Calculated properties

Formula, Space group, Functional, ΔH_mix relative to InGaP2 (Pmc21) and InGaAs2 (Pmc21) [meV atom⁻¹]
orthorhombic ordered In0.5Ga0.5As0.5P0.5, #26, PBE+D3, -3.637